An H atom (neighbours Ga at 1.70 Å (which has 5 O), In at 1.88 Å (4 O); nearest O at 2.31 and 2.37 Å) at an O vacancy with one H 2.9 Å away (charge 0; as H on metal; the missing O was bonded to 3 In and 1 Ga; the metals nearest to the vacant site are In at 1.8 Å, In at 2.2 Å, Ga at 2.2 Å, In at 3.4 Å and In at 3.6 Å) in InGaZnO4 (amorphous) was studied in LAK on r2SCAN geometries (remark: a learned potential made the glass; it may ionize in a larger cell; this form is never the stable one in HSE06), where its s-orbital spin population in the atom's PAW sphere equals 0.035 electrons.
A Ga atom (neighbours O at 1.87, 1.89, 1.92, 1.95 and 2.19 Å; nearest metal Zn at 2.85 Å; 4.44 Å from the defect) at an O vacancy holding one H (charge 0; as H on metal; the missing O was bonded to 2 Ga and 1 Zn; nearest metals Ga at 1.8 Å, Ga at 1.8 Å, Ga at 3.5 Å, Zn at 3.6 Å and Zn at 3.6 Å) in a-Ga-Zn-O (cation ratio Ga:Zn = 1:1) was studied in r2SCAN (remark: a learned potential made the glass; this form is never the stable one in HSE06), where its s-orbital spin population in the atom's PAW sphere equals 0.003 electrons, its atomic p spin population (PAW sphere) equals 0.001 electrons and its on-site d spin population (PAW sphere) equals 0.000 electrons.
Within HSE06 on r2SCAN geometries, an O atom (neighbours Ga at 1.83 Å (which has 4 O), Zn at 1.99 Å (4 O), In at 2.08 Å (3 O); 3.24 Å from the defect) at an O vacancy holding one H (charge 0; as H on metal; the missing O was bonded to 1 Ga and 2 Zn; nearest metals Ga at 1.9 Å, Zn at 2.0 Å, Zn at 2.3 Å, In at 2.8 Å and Zn at 3.5 Å) in amorphous In-Ga-Zn oxide (In:Ga:Zn = 1:1:4) (remark: a learned potential made the glass; it may ionize in a larger cell; this form is never the stable one in HSE06) is found to have a s-orbital spin population in the atom's PAW sphere of 0.009 electrons and an atomic p spin population (PAW sphere) of 0.062 electrons.
A Ga atom (neighbours O at 1.87, 1.89 and 1.91 Å; nearest metal Zn at 3.00 Å; 3.12 Å from the defect) with the most spin in its sphere at an O vacancy holding one H (charge 0; as H on metal; the missing O was bonded to 3 Ga; nearest metals Ga at 1.8 Å, Ga at 2.1 Å, Ga at 2.3 Å, Zn at 2.8 Å and Ga at 3.1 Å) in amorphous In-Ga-Zn-O (In:Ga:Zn = 1:4:1) was studied in HSE06 on r2SCAN geometries (remark: a learned potential made the glass; this form is never the stable one in HSE06), where its s-orbital spin population in the atom's PAW sphere equals 0.225 electrons, its atomic p spin population (PAW sphere) equals 0.136 electrons and its on-site d spin population (PAW sphere) equals -0.001 electrons.
Within r2SCAN, an H atom (neighbours Zn at 1.80 Å (which has 4 O), In at 1.97 Å (5 O), In at 2.34 Å (5 O); nearest O at 2.27 and 2.35 Å) at an O vacancy holding one H (charge 0; as H on metal; the missing O was bonded to 1 In, 2 Ga and 1 Zn; nearest metals Ga at 1.8 Å, In at 1.9 Å, Zn at 2.6 Å, Ga at 2.6 Å and In at 3.6 Å) in amorphous In-Ga-Zn-O (In:Ga:Zn = 1:2:1) (remark: a learned potential made the glass; this form is never the stable one in HSE06) is found to have a s-orbital spin population in the atom's PAW sphere of 0.030 electrons.
An O atom (neighbours Zn at 1.88 Å (which has 3 O), Zn at 2.01 Å (4 O), Zn at 2.02 Å (4 O), Zn at 2.10 Å (4 O); 2.3 Å from the defect) at an O vacancy with one H 4.0 Å away (charge 0; as H on metal; the missing O was bonded to 4 Zn; the metals nearest to the vacant site are Zn at 1.7 Å, Zn at 1.9 Å, Zn at 2.0 Å, In at 2.5 Å and Zn at 3.2 Å) in amorphous In-Ga-Zn-O (In:Ga:Zn = 5:1:6) was studied in r2SCAN (remark: a learned potential made the glass; it may ionize in a larger cell; this form is never the stable one in HSE06), where its s-orbital spin population in the atom's PAW sphere equals 0.003 electrons and its atomic p spin population (PAW sphere) equals 0.060 electrons.
An H atom (neighbours Zn at 1.66 Å (which has 3 O), Zn at 1.76 Å (3 O); nearest O at 2.67 and 2.84 Å) at an O vacancy holding one H (charge 0; as H on metal; the missing O was bonded to 1 Ga and 3 Zn; nearest metals Zn at 1.8 Å, Zn at 2.0 Å, Ga at 2.2 Å, Zn at 2.5 Å and Zn at 3.2 Å) in amorphous In-Ga-Zn-O (In:Ga:Zn = 1:3:6) was studied in HSE06 on r2SCAN geometries (remark: a learned potential made the glass; this form is never the stable one in HSE06), where its s-orbital spin population in the atom's PAW sphere equals 0.015 electrons.
An In atom (neighbours O at 2.07, 2.09, 2.12, 2.13 and 2.16 Å; nearest metal In at 3.16 Å; 5.01 Å from the defect) at an O vacancy holding one H (charge 0; as H on metal; the missing O was bonded to 2 Ga and 1 Zn; nearest metals Ga at 2.0 Å, Zn at 2.0 Å, Ga at 2.1 Å, Ga at 3.4 Å and Zn at 3.9 Å) in amorphous In-Ga-Zn oxide (In:Ga:Zn = 1:3:2) was studied in HSE06 on r2SCAN geometries (remark: a learned potential made the glass; this form is never the stable one in HSE06), where its s-orbital spin population in the atom's PAW sphere equals 0.006 electrons, its atomic p spin population (PAW sphere) equals 0.004 electrons and its on-site d spin population (PAW sphere) equals 0.001 electrons.